Within PBEsol+DMFT at 600 K, SrLaMnO4 [I4mm] (double counting: following, kelvin: 600) is found to have a relative spectral weight of the magnetic ions at the poorer edge of that gap of 59 %. Within r2SCAN, PdIrF6 [R-3] is found to have a crystal density of 6.50 g cm⁻³, a decomposition energy ΔEd (compound minus competing phases) of -71 meV per atom and a cohesive energy Ec of 3.65 eV/atom. Li3LuO3 [P2_1/c] was studied in HSEsol, where its magnetic moment equals 0.0 μ_B/atom. Na4Mn2(P2O7)F6 [P2/c] was studied in r2SCAN+U (remark: the magnetic order is undecided), where its maximum local magnetic moment equals 3.29 μB, its saturation magnetization equals 0.00 T and its energy advantage of parallel spin alignment over the best alternative arrangement equals -2 meV per magnetic atom. Within HSE06, SrCdO2 [I4_1/amd] is found to have an atomic volume of 15 A^3/atom. Within r2SCANh, BaCuSeF [P4/nmm] is found to have an atomic volume of 20 A^3/atom. Within r2SCAN+rVV10, Rb2GeAs2 [Ibam] is found to have an atomic volume of 33 A^3/atom. Within r2SCAN+U, Ti8O11 [P1] is found to have a maximum local magnetic moment of 0.89 μB and a saturation magnetization of 0.11 T. Within r2SCAN+rVV10, Ca2H3Br [R-3m] is found to have a formation energy per atom of -1.0 eV/atom. Within r2SCAN, USc2Hf2Pt5 [Cmcm] is found to have a maximum local magnetic moment of 1.99 μB, a saturation magnetization of 0.00 T, an absolute spin polarisation at the Fermi level of 0.0 % and an energy advantage of parallel spin alignment over the best alternative arrangement of -5 meV per magnetic atom. Within PBE0, layered perovskite Rb2MgF4 is found to have a calculated bandgap energy of 9.2 eV. Within r2SCAN, CuRhTeSe3 [Pc] is found to have a magnetic moment of 0.0 μ_B/atom.